Calculated properties

DFT-PBEsol run on V7Rh (I4/mmm), (100) surface plane, film 10.4 angstroms in thickness finished: electronic density of states near the Fermi level (within about 0.2 eV) = 0.988 states/eV per atom
DFT (LDA) run on YScPd4Sn2 (R-3m), (11-20) surface plane, film 6.9 angstroms in thickness finished: electronic density of states near the Fermi level (within about 0.2 eV) = 0.453 states/eV per atom
DFT-PBEsol run on Y2AuSi2, (100) film, thickness: approx. 10 Å, indexing: ordered cell, substitution: La for outermost Y finished: electronic density of states near the Fermi level (within about 0.2 eV) = 0.592 states/eV per atom
DFT-HSE06 run on InBi3Te4 (I4/mmm), (100) surface plane, film 16.0 angstroms in thickness (remark: doubtful) finished: electronic density of states near the Fermi level (within about 0.2 eV) = 0.366 states/eV per atom
r2SCAN+SOC run on Mo6Ag (Fmmm), (100) surface, 7.8 Å film finished: electronic density of states near the Fermi level (within about 0.2 eV) = 0.846 states/eV per atom
DFT (LDA) run on LaAg2Zn2 (I4/mmm) finished: electronic density of states near the Fermi level (within about 0.2 eV) = 0.764 states/eV per atom
HISS run on La8Al2Ge (C2/m), (001) surface plane, film 13.4 angstroms in thickness finished: electronic density of states near the Fermi level (within about 0.2 eV) = 0.700 states/eV per atom
DFT-r2SCAN run on RuPtNiAl3 (P4mm), (110) surface plane, film 8.6 angstroms in thickness finished: electronic density of states near the Fermi level (within about 0.2 eV) = 0.274 states/eV per atom
DFT-PBEsol run on Cr8Co (I4/mmm), (110) surface plane, film 11.9 angstroms in thickness (remark: doubtful) finished: electronic density of states near the Fermi level (within about 0.2 eV) = 1.088 states/eV per atom, spin polarization near the Fermi level = 5.95 %, largest on-site spin moment = 1.287 μB
PBEsol+SOC run on BaFeRhAs2 (I-4m2) finished: electronic density of states near the Fermi level (within about 0.2 eV) = 0.546 states/eV per atom
DFT-r2SCAN run on BaSrIn (F-43m), (110) surface plane, film 8.6 angstroms in thickness finished: electronic density of states near the Fermi level (within about 0.2 eV) = 1.537 states/eV per atom
MS-B86bl run on VMo2B2 (P4/mbm) finished: electronic density of states near the Fermi level (within about 0.2 eV) = 0.460 states/eV per atom